First-principles data

Task: estimate the r2SCAN+D4 result for monoclinic Bi2Sb2Se3Te3 (C2/m).
Answer: E_form -0.28 eV per atom

Task: estimate the PBE+D3(BJ) result for a 2D form of monoclinic VTa3Se8 (C2/m) (2-layer).
Answer: D(E) averaged from about 0.2 eV below to about 0.2 eV above EF 0.400 states/eV per atom

Q: What does HSE06@PBE give for GeSiO4 (P21)?
A: The computed Eg^dir is 6.184 eV.

Task: estimate the DFT (r2SCAN) result for orthorhombic NiPt2Co (Cmmm).
Answer: D(E) averaged from about 0.4 eV below to about 0.4 eV above EF 0.841 states/eV per atom, spin polarization ratio near the Fermi energy -59.42 % and maximum local spin moment 2.178 Bohr magnetons

Task: estimate the PBE0@PBE result for the (110) orthorhombic SrCO3 surface (Pnma) (8.4-Å-thick slab).
Answer: computed Eg^dir 5.598 eV

Q: What does DFT-PBEsol give for the (010) monoclinic Sc2GeHfO7 surface (Cm) (13.2-Å-thick slab)?
A: The surface energy is 1.17 J/m².

Task: estimate the r2SCAN0 result for the N_O defect (next to 1 Hf, 1 Ti and 1 V) in monoclinic VTiHf2O8 (Cm) (12.5% N substitution).
Answer: computed largest gap near EF 3.859 eV, computed energy gap between occupied and unoccupied states 3.859 eV, total magnetization of the cell 0.000 Bohr magnetons and maximum local spin moment 0.000 Bohr magnetons

Q: What does DFT-PBE give for a 2D form of WS2?
A: The EA is 3.66 eV.

Q: What does HSE06@PBE give for the (0001) surface of alpha-quartz SiO2 (P3121) (9.1 Å film)?
A: The EA is 4.11 eV.
As measured, SiO2 (phase not stated) has an electron affinity of 0.9 eV.

Q: What does optB88-vdW give for the (001) cubic Mo surface (Im-3m) (15.8-Å-thick slab)?
A: The work function is 4.10 eV.
In the lab, it shows a work function of 4.53 eV (bcc, single crystal, (001) face).

Q: What does SevenNet-l3i5 (machine-learned potential) give for Cs3KBr4 (Im-3m)?
A: The isotropic shear modulus μ (Hill approximation) is 6.33 GPa, the Hill-averaged Young's modulus is 16.51 GPa, the maximum phonon frequency at Γ (simulation cell) is 77.27 1/cm, the Poisson's ratio from the Hill-averaged bulk and shear moduli is 0.305, the longitudinal acoustic velocity (polycrystalline average) is 2.412 km s⁻¹ and the transverse acoustic velocity vT in polycrystalline form is 1.277 km s⁻¹.

Task: estimate the optB88-vdW result for a 2D form of 2H-TaS2 (layer number N = 1).
Answer: D(E) averaged from about 0.2 eV below to about 0.2 eV above EF 0.770 states/eV per atom

Q: What does DFT (LDA) give for the (110) facet of sinoite (Si2N2O) (9.4-Å-thick slab) (remark: doubtful: it includes the strain energy of another functional's geometry)?
A: The surface energy is 2.09 J/m².

Q: What does WC give for orthorhombic GaIn2NAs2 (Imm2)?
A: The D(E) averaged from about 0.2 eV below to about 0.2 eV above EF is 0.107 states/eV per atom.

Task: estimate the DFT-PBEsol result for the (11-20) trigonal Al2InP2As surface (P3m1) (4.0-Å-thick slab).
Answer: EA 3.77 eV

Q: What does DFT-PBEsol give for Ca substituting for Y in Y2Ge2O7 (C2/m) (1 in 6)?
A: The length of lattice vector a is 6.933 angstrom, the b is 9.245 angstrom, the c-axis lattice parameter is 4.965 angstrom, the mean dopant–neighbour distance over the 6 closest atoms is 2.379 angstrom and the relative change in volume per atom is 1.036 %.